Calculated properties

formula & space group & case & functional & remark & result \\
\hline
amorphous InGaZnO4 of low density (5.24 g/cm³) & - & In atom (neighbours O at 2.10, 2.15, 2.18, 2.27 and 2.33 Å; nearest metal Ga at 2.92 Å; 2.03 Å from the defect) at an O vacancy (charge +1; the missing O was bonded to 2 In and 1 Zn; nearest metals In at 2.0 Å, In at 2.0 Å, Zn at 2.2 Å, Zn at 3.1 Å and Ga at 3.1 Å) & LAK on r²SCAN geometries & a learned potential made the glass; this form is never the stable one in HSE06 & net s spin on the atom (in its PAW sphere) 0.032 electrons; net p spin on the atom (in its PAW sphere) 0.030 electrons; net d spin on the atom (in its PAW sphere) 0.006 electrons \\
amorphous indium gallium zinc oxide with an atomic ratio of In:Ga:Zn = 2:1:3 & - & O atom (bonded to 1 In, 1 Ga and 2 Zn at 1.89 to 2.25 Å), defect-free quenched configuration #1 & HSE06 on r²SCAN geometries & such values missed their lab check; a learned potential made the glass & quadrupole coupling C_Q of ¹⁷O 3.41 MHz \\
the 180° domain wall on (21-30) in wurtzite ZnS & - & an IDB* with a kink every 2½ cells, whose step moves those kinks, at +2% biaxial strain across the polar axis & r²SCAN+rVV10 & this method missed its lab check & expansion across the wall 9 pm \\
gaseous Co(NH2NH)(acac) & - & acac: acetylacetonate & PBE0-D3(BJ)//ωB97X-D3(BJ) & a ground state's spin is unsure & energy of the doublet relative to the quartet 8.5 kJ/mol \\
cubic carbon (C) & Fd$\bar{3}$m, No. 227 & under [111] uniaxial compressive stress & RPBE & not checked against measurements & ideal compressive strength (first peak of the true stress) 497.7 GPa; engineering compressive strain at the peak stress 27.1 % \\
indium zinc oxide (amorphous, 1 In per 1 Zn) & - & In atom (with a share of the trapped electrons; neighbours O at 2.06, 2.20, 2.43 and 2.46 Å; nearest metal Zn at 2.79 Å; 1.67 Å from the defect) at an O vacancy (charge 0; the missing O was bonded to 1 In and 3 Zn; nearest metals In at 1.7 Å, Zn at 1.7 Å, Zn at 1.7 Å, Zn at 2.6 Å and Zn at 3.3 Å) & LAK on r²SCAN geometries & such values missed their lab check, which had only other elements; a learned potential made the glass; the sign means little, as η is near 1 & quadrupole coupling C_Q of ¹¹⁵In -304 MHz; field-gradient asymmetry η 0.98 \\
freestanding (110)-oriented HfO$_{2}$ thin film 8 cation layers thick, cut from the ferroelectric orthorhombic Pca2_1 phase & - & polar axis along c, 1 HF adsorbed on each surface per 36 Å² cell & r²SCAN on r²SCAN+rVV10 geometries & not checked against measurements; sensitive to the arrangement of H & magnitude of the difference between its faces' vacuum levels 0.00 eV \\
the gas-phase reaction Zn(OtBu)2 + HF → ZnF(OtBu) + tBuOH & - & - & transition-state theory on ωB97M(2)//PBE0-D3(BJ) & not checked against measurements; the saddle lies below the separated products; the reactants first form a complex; the barrier from the reactants' complex may be much higher & log10 of the rate per molecule in s⁻¹ under 100 Pa of the co-reactant (300 °C) 6.6; log10 of the rate per molecule in s⁻¹ under 100 Pa of the co-reactant (400 °C) 6.0 \\
one Y atom on free-standing monolayer 1T-PtSe2 with one Pt vacancy & - & where it lands from above & r²SCAN+rVV10 & this method missed its lab check; the atom pulls one of the sheet's from its place & height above the sheet's mid-plane 0.31 Å \\
gas-phase dissociation HfH(NMe2)2 → HfH(NMe2) + NMe2 & - & - & ωB97M-V//ωB97X-D3(BJ) & not checked against measurements; the spin-orbit correction may lower a closed shell slightly too much & bond dissociation energy at 0 K 3.93 eV \\
hexagonal carborundum (SiC) & P6$_{3}$mc, No. 186 & 4H, equibiaxial tensile strain in the (11$\bar{2}$0) plane, out-of-plane stress relaxed & DFT (r2SCAN) & - & distance between the Si-C neighbours that the load stretches most (at 0% biaxial strain) 1.894 Å; distance between the Si-C neighbours that the load stretches most (at 0.8% biaxial strain) 1.907 Å; distance between the Si-C neighbours that the load stretches most (at 2% biaxial strain) 1.928 Å; distance between the Si-C neighbours that the load stretches most (at 4% biaxial strain) 1.964 Å; distance between the Si-C neighbours that the load stretches most (at 6% biaxial strain) 2.003 Å; distance between the Si-C neighbours that the load stretches most (at 8% biaxial strain) 2.046 Å \\
gaseous GaHBr & - & name: bromohydridogallium & ωB97M-V//ωB97X-D3(BJ) & not checked against measurements & vertical ionization energy 8.47 eV; adiabatic ionization energy 7.37 eV; vertical electron affinity 1.51 eV; adiabatic electron affinity 2.09 eV; anion vertical detachment energy 2.51 eV \\
amorphous In-Ga oxide (In:Ga = 2:1) & - & In atom (neighbours O at 2.06, 2.09, 2.17, 2.17 and 2.46 Å; nearest metal Ga at 3.11 Å; 3.68 Å from the defect) at an O vacancy holding one H (charge 0; as H on metal; the missing O was bonded to 2 In and 1 Ga; nearest metals In at 1.9 Å, In at 2.0 Å, Ga at 2.7 Å, In at 3.4 Å and In at 3.6 Å) & HSE06 on r²SCAN geometries & a learned potential made the glass; it may ionize in a larger cell; this form is never the stable one in HSE06 & net s spin on the atom (in its PAW sphere) 0.010 electrons; net p spin on the atom (in its PAW sphere) 0.016 electrons; net d spin on the atom (in its PAW sphere) 0.009 electrons \\
tetragonal lanthanum disilicide (LaSi$_{2}$) & I4$_{1}$/amd, No. 141 & off-stoichiometric, +0.2 at.% La & PBEsol + transition-state theory with r²SCAN vibrations & the same calculation in r2SCAN missed its lab check on diffusion in compounds; leaves out a mechanism that could be faster; a lower path may exist & Arrhenius activation energy at 300 °C of the net-transport (not tracer) diffusivity of whole formula units (along c) 3.13 eV; log10 of the net-transport (not tracer) diffusivity of whole formula units in cm²/s at 100 °C (along c) -48.4; log10 of the net-transport (not tracer) diffusivity of whole formula units in cm²/s at 300 °C (along c) -33.7; log10 of the net-transport (not tracer) diffusivity of whole formula units in cm²/s at 400 °C (along c) -29.6 \\
surface reaction H$_{2}$* + F* → HF* + H* on the Ir(211) surface & - & - & optB88-vdW//rev-vdW-DF2 & not checked against measurements & reaction energy (each species adsorbed separately) -0.51 eV \\
monoclinic Ca$_{5}$Au$_{2}$ & C2/c, No. 15 & r2SCAN-relaxed structure, b < c < a & r²SCAN + SOC + Boltzmann transport with a constant relaxation time & the same calculation in r2SCAN missed its lab check on Hall coefficients for a constant mean free path; the mean Hall coefficient's sign depends on the scattering that is assumed & ordinary weak-field Hall coefficient at 295 K (negative if electron-like) (averaged over directions) -0.536 ×10⁻¹⁰ m³/C \\
gas-phase reaction TeF → Te + F & - & - & PBE0-D3(BJ) & spin-orbit coupling is treated only roughly & bond dissociation enthalpy at 298 K 338.8 kJ/mol; reaction entropy at 298 K and 1 bar 100 J/(mol K) \\
bare TiN(100) surface & - & reaction SiMe3Cl → C3H8ClSi* + H* (by C-H scission, with the H going to the surface's N; SiMe3Cl = chlorotrimethylsilane), in-plane cell area 1.16 nm² & RPBE//r²SCAN+rVV10 & r2SCAN+rVV10 missed its lab check on barriers; its electronic state is in doubt & activation barrier (from the adsorbed state) 1.31 eV; transition-state energy (relative to the separated reactants) 1.68 eV \\
gaseous Cr(CO)5 & - & name: pentacarbonylchromium & ωB97X-D3(BJ) & - & zero-point energy 1.156 eV \\
(101)-oriented α-cristobalite SiO$_{2}$ with a single-silanol surface concentration of 4.9 × 10¹⁴ cm⁻² & - & O atom (bonded to C and Hf; one of 4 alike) of intact adsorbed Hf(OiPr)4, areal coverage of 0.61 per square nanometer & r²SCAN ΔSCF on r²SCAN+rVV10 geometries & its lab check passed, but had no case like this; at best metastable, as a reacted form is lower & core-level O 1s binding energy (from the vacuum level of the adsorbate-free surface, calibrated to one measured line) 536.21 eV; core-level O 1s binding-energy shift (relative to the substrate's own line) -1.77 eV; initial-state part of the O 1s shift (relative to the substrate's own line) -1.11 eV; final-state (screening) part of the O 1s shift (relative to the substrate's own line) -0.66 eV \\
Si2ON2 & Cmc21 & interstitial Pd & r²SCAN with HSE06 band edges & a lower state may be missing; less sure for a partly filled d or f shell; an unsure finite-size correction; the host's gap may be too narrow & transition level above valence band (+2/+1) 0.68 eV; transition level below conduction band (+2/+1) 5.93 eV \\
ZnO (wurtzite), Cd content 4.17% of cation sites & - & fully relaxed, one Zn$_{46}$Cd$_{2}$O$_{48}$ SQS, lowest unconstrained polarization switching pathway found for 48 f.u. & DFT (r2SCAN) & not checked against measurements & switching barrier 58.9 meV per formula unit \\
gas-phase reaction ZnH(OtBu) → Zn(OtBu) + H & - & - & ωB97M(2)//PBE0-D3(BJ) & - & bond dissociation enthalpy at 298 K 340.5 kJ/mol \\
HfO$_{2}$/SiO$_{2}$/Si(110) stack & - & interface 4, the lower (110) face of Si against SiO2 & hybrid DFT (HSE06) & one small model of the interface; this method missed its lab check & valence band offset (VBM of Si less that of amorphous SiO2) 3.59 eV; conduction band offset (CBM of amorphous SiO2 less that of Si) 2.75 eV \\
fluorinated α-Al2O3(0001), with 15.3 bridging F per nm², after replacing 2.9 O per nm² by 2 F each & - & removal of one surface atom as AlF3(g), 1.37 nm² cell & rev-vdW-DF2//r²SCAN+rVV10 & not checked against measurements; a rebuilt layer, which a real surface needn't reach; an upper bound & removal energy (at the easiest site found, with any ligands taken from the surface) 2.35 eV \\
subsurface interstitial N under the Rh(100) surface & - & 1.7 N atoms/nm², most stable site up to 2.15 Å deep & r²SCAN+rVV10 on rescaled rev-vdW-DF2 geometries & the same calculation in rev-vdW-DF2 missed its lab check on pure metals & absorption energy (N taken from gaseous NH3 minus 3/2 H2, negative if exothermic) 1.92 eV; energy relative to N on the surface 1.61 eV \\
amorphous Ta2O5 with 4.7 OH per nm² & - & reaction O-H* + HfCpCl3 → O-Hf(C5H5)Cl2* + HCl (HfCpCl3 = trichloro(cyclopentadienyl)hafnium), 1.27 nm² cell & ωB97M-V//r²SCAN+rVV10 & r2SCAN+rVV10 missed its lab check on barriers; includes a surface proton's move; one patch of a glass that a learned potential made; other bonds change too; the slab has a lower form & activation barrier (from the adsorbed state) 1.06 eV \\
diamond cubic Si & Fd-3m & interstitial H, charge -1, no free-carrier scattering, 1e20 defects/cm³ & r²SCAN + T-matrix and Boltzmann transport & this method missed its lab check on dopants that give free carriers & lattice thermal conductivity at 300 K (free paths limited by boundaries to 20 nm) 15.2 W/(m K); lattice thermal conductivity at 300 K (free paths limited by boundaries to 100 nm) 33.5 W/(m K); lattice thermal conductivity at 300 K (free paths limited by boundaries to 1000 nm) 63.9 W/(m K) \\
gaseous tetrakis(dimethylamino)germane (Ge(NMe2)4) & - & N atom (bonded to 2 C and Ge; one of 4 alike), isolated molecular species & RPBE ΔSCF on r²SCAN+rVV10 geometries & - & core-level N 1s binding energy (from the vacuum level, calibrated to one measured line) 403.57 eV; core-level N 1s binding-energy shift (relative to N bonded to 3 H in gaseous NH3) -1.95 eV \\
amorphous indium gallium zinc oxide with an atomic ratio of In:Ga:Zn = 3:1:2 & - & O atom (bonded to 1 Ga and 3 Zn; 3.10 Å from the defect) at an O vacancy holding one H (charge +1; as H on metal; the missing O was bonded to 1 In, 1 Ga and 2 Zn; nearest metals Ga at 1.7 Å, In at 2.2 Å, Zn at 2.9 Å, Zn at 3.0 Å and Zn at 3.0 Å) & DFT (r2SCAN) & not checked against measurements; a learned potential made the glass; includes a lasting rearrangement of the glass; without the cell's charged background, about 0.2 eV higher per unit of positive charge; with the core hole its sign may differ & initial-state O 1s binding-energy shift (relative to its element's mean in the defect-free film) 0.31 eV; initial-state O 1s binding-energy shift (relative to the same atom without the defect) -0.08 eV \\
BAs & F-43m & slip by 1/2[1-10] on (111), in the shuffle set, with 10×10²⁰ free holes per cm³ & HSE06 on r²SCAN geometries & not checked against measurements & unstable stacking fault energy (also relaxed sideways) 3083 mJ/m² \\
the gas-phase dissociative electron attachment e⁻ + SiCpF → SiCp⁻ (rearranged) + F & - & - & r²SCAN-D4//ωB97X-D3(BJ) & not checked against measurements; a ground state's spin is unsure & thermochemical threshold energy at 0 K 5.58 eV \\